- amorphous SiO2 with 4.1 OH/nm², band of the bend of OH bonded to Si (the higher in wavenumber of 2 such; one mode per cell) at the reacting site before the step O-SiHCl2* + H2O → O-SiHCl(OH)* + HCl (earlier: SiHCl3 binds at O-H and loses Cl as HCl), 1.5 nm² surface cell: DFT (PBEsol) (remark: such values missed their lab check in r2SCAN+rVV10; one small patch, and a learned potential made the glass) harmonic wavenumber 1178 cm-1
- GaN, P_N defect, charge 0, C3v symmetry, local vibrational mode: the 2nd highest of 2, degenerate, in a phonon gap: PBEsol at r²SCAN's lattice (remark: its lab check passed, but had no case like this) harmonic wavenumber 464 cm-1
- (OH + H)/Si(100)-(2×1) with one pair on every dimer and all pairs oriented alike along the row, band of the Si-O stretch of OH bonded to Si (one mode per cell) at the reacting site before the step O-H* + SiMe3(NMe2) → O-SiMe3* + HNMe2, 1.2 nm² surface cell: DFT (PBEsol) harmonic wavenumber 790 cm-1
- baddeleyite-type HfO2, (Si_Hf + Zr_Hf) complex, charge 0, C1 symmetry, local vibrational mode: the highest of 2, mainly a stretch of O-Si: DFT (r2SCAN) (remark: its lab check passed, but had no case like this; the structure may be metastable in r2SCAN) harmonic wavenumber 943 cm-1, harmonic wavenumber (³⁰Si in place of ²⁸Si at the defect's Si) 937 cm-1, harmonic wavenumber (¹⁸O in place of ¹⁶O at an O 1.64 Å from the defect's Si) 904 cm-1
- gaseous FeI2⁺, sextet, cation of: iron diiodide: ωB97X-D3(BJ) (remark: a ground state's spin is unsure) harmonic wavenumber (mode 1 of 3 in ascending order) 40 cm-1, harmonic wavenumber (mode 2 of 3 in ascending order) 235 cm-1, harmonic wavenumber (mode 3 of 3 in ascending order) 401 cm-1
- gaseous CuF(OH)⁺, triplet, cation of: fluoro(hydroxo)copper: ωB97X-D3(BJ) (remark: a ground state's spin is unsure) harmonic wavenumber (mode 1 of 6 in ascending order) 144 cm-1, harmonic wavenumber (mode 2 of 6 in ascending order) 148 cm-1, harmonic wavenumber (mode 3 of 6 in ascending order) 379 cm-1, harmonic wavenumber (mode 4 of 6 in ascending order) 624 cm-1, harmonic wavenumber (mode 5 of 6 in ascending order) 752 cm-1, harmonic wavenumber (mode 6 of 6 in ascending order) 3617 cm-1
- clean AlAs(110), band of the skeletal bend at C bonded to As and three C (mixed with the rock of CH3 bonded to C; the 3rd highest in wavenumber of 3 such; 2 modes per cell) at the reacting site after the step AsH2C(CH3)3(g) → AsHC(CH3)3* + H* (at two bonded surface atoms (bare Al and bare As)), 1.4 nm² surface cell: r²SCAN+rVV10 (remark: the product may have lower forms) harmonic wavenumber (intensity-weighted mean) 389 cm-1, harmonic wavenumber with D in place of H 325 cm-1
- hydroxylated wurtzite ZnO(10-10) surface with 3.0 terminal OH, 3.0 bridging OH and 3.0 adsorbed H2O per nm², band of the O-H stretch of hydrogen-bonded OH bonded to three Zn (4 modes per cell), 1.3 nm² surface cell: DFT (PBEsol) (remark: such values missed their lab check in r2SCAN+rVV10) harmonic wavenumber (intensity-weighted mean) 2866 cm-1
- hafnon (HfSiO4), B_Si defect, charge -1, D2d symmetry, local vibrational mode: the 3rd highest of 3, mostly of atoms other than the defect's B, in a phonon gap: HSE06 at r²SCAN's lattice (remark: its lab check passed, but had no case like this) harmonic wavenumber 752 cm-1
- Si0.5Ge0.5(100)-(2×1):H (one H bonded to each dimer atom), band of the antisymmetric C-H stretch of CH3 bonded to Si (6 modes per cell) at the reacting site after the step Si-H* + SiMe3(NMe2) → Si-SiMe3* + HNMe2, 1.2 nm² surface cell: r²SCAN+rVV10 (remark: one random arrangement of the alloy; the product may have lower forms) harmonic wavenumber (intensity-weighted mean) 3093 cm-1, anharmonic wavenumber (Morse estimate) 2964 cm-1, harmonic wavenumber with D in place of H 2287 cm-1
- 4H-SiC (P63mc), P on C's site next to interstitial O, 4H polytype, charge -1, Cs symmetry, local vibrational mode: the only one found about its light atoms, mainly a stretch of Si-O: DFT (r2SCAN) (remark: the structure may be metastable in r2SCAN) harmonic wavenumber 1022 cm-1, harmonic wavenumber (¹⁸O in place of ¹⁶O at the defect's O) 1001 cm-1, harmonic wavenumber (¹³C in place of ¹²C at a nearby C) 1016 cm-1
- AlN(10-10) with NH2 and H coadsorbed one per site on all first-layer Al and N atoms respectively, band of the Al-N stretch of NH2 bonded to Al (mixed with the motion of the slab's own bonds; 2 modes per cell) at the reacting site before the step N-H* + HfCl4 → N-HfCl3* + HCl, 0.9 nm² surface cell: DFT (PBEsol) harmonic wavenumber (intensity-weighted mean) 694 cm-1
- β-Si3N4, (C_Si + Ge_Si) complex, charge -2, C1 symmetry, local vibrational mode: the 2nd highest of 2 found about its light atoms, mostly of atoms other than the defect's C, in a phonon gap: PBEsol at r²SCAN's lattice (remark: its lab check passed, but had no case like this; further local modes may be missing; may lie within the host's longitudinal optical band) harmonic wavenumber 750 cm-1
- ZnGaInO4 (P2/m), (Al_Ga + N_O) complex, Ga and Zn ordered in rows, charge +2, C1 but nearly Cs symmetry, local vibrational mode: the 3rd highest of 4 found about its light atoms, shared by the defect's Al and N: HSE06 at r²SCAN's lattice (remark: its lab check passed, but had no case like this; the defect has a further local mode, which wasn't calculated) harmonic wavenumber 778 cm-1
- pristine Ru(0001), band of the B-F stretch of F bonded to B (one mode per cell) at the reacting site before the step F* + BF2* → BF3 (earlier: BF3 dissociates at its bond to F), 1.0 nm² surface cell: rev-vdW-DF2 (remark: such values missed their lab check in r2SCAN+rVV10) harmonic wavenumber 1199 cm-1
- gaseous AsHBr2, name: dibromoarsine: ωB97X-D3(BJ) harmonic wavenumber (mode 1 of 6 in ascending order) 106 cm-1, harmonic wavenumber (mode 2 of 6 in ascending order) 313 cm-1, harmonic wavenumber (mode 3 of 6 in ascending order) 314 cm-1, harmonic wavenumber (mode 4 of 6 in ascending order) 737 cm-1, harmonic wavenumber (mode 5 of 6 in ascending order) 777 cm-1, harmonic wavenumber (mode 6 of 6 in ascending order) 2252 cm-1
- gaseous NbO(OH)⁻, quartet, anion of: hydroxooxoniobium: ωB97X-D3(BJ) (remark: a ground state's spin is unsure) harmonic wavenumber (mode 1 of 6 in ascending order) 158 cm-1, harmonic wavenumber (mode 2 of 6 in ascending order) 287 cm-1, harmonic wavenumber (mode 3 of 6 in ascending order) 431 cm-1, harmonic wavenumber (mode 4 of 6 in ascending order) 558 cm-1, harmonic wavenumber (mode 5 of 6 in ascending order) 921 cm-1, harmonic wavenumber (mode 6 of 6 in ascending order) 3957 cm-1
- α-Al2O3(0001) (hydroxylated, bridging OH: 15.3 nm⁻²), band of the bend of OH bonded to two Al (the highest in wavenumber of 3 such; 8 modes per cell) at the reacting site before the step O-H* + HfI4 → O-HfI3* + HI, 1.4 nm² surface cell: DFT (PBEsol) (remark: such values missed their lab check in r2SCAN+rVV10) harmonic wavenumber (intensity-weighted mean) 902 cm-1
- molybdenite (MoS2) (P63/mmc), (N_S + H_i) complex, 2H polytype, at the measured lattice, charge 0, C3v symmetry, local vibrational mode: the highest of 5, mainly a stretch of N-H: DFT (PBEsol) harmonic wavenumber 3348 cm-1
- gaseous Mo(N2), name: (dinitrogen)molybdenum: ωB97X-D3(BJ) harmonic wavenumber (mode 1 of 3 in ascending order) 15 cm-1, harmonic wavenumber (mode 2 of 3 in ascending order) 60 cm-1, harmonic wavenumber (mode 3 of 3 in ascending order) 2493 cm-1
- gaseous MnOF2, name: difluorooxomanganese: ωB97X-D3(BJ) harmonic wavenumber (mode 1 of 6 in ascending order) 168 cm-1, harmonic wavenumber (mode 2 of 6 in ascending order) 187 cm-1, harmonic wavenumber (mode 3 of 6 in ascending order) 272 cm-1, harmonic wavenumber (mode 4 of 6 in ascending order) 674 cm-1, harmonic wavenumber (mode 5 of 6 in ascending order) 780 cm-1, harmonic wavenumber (mode 6 of 6 in ascending order) 1049 cm-1
- Ge, (N_Ge + H_i) complex, at the measured lattice, charge 0, C3v symmetry, local vibrational mode: the highest of 4, mainly a stretch of N-H: RPBE (remark: rough, as the stretch pulls hard on its neighbours) harmonic wavenumber (64-site cell, one k-point) 2643 cm-1
- hydroxylated (-111) facet of monoclinic ZrO2 holding 2.3 H2O molecules per nm² alongside 2.3 terminal and 2.3 bridging OH groups per nm², band of the torsion of OH2 bonded to Zr (3 modes per cell), 1.3 nm² surface cell: DFT (PBEsol) (remark: such values missed their lab check in r2SCAN+rVV10) harmonic wavenumber (intensity-weighted mean) 526 cm-1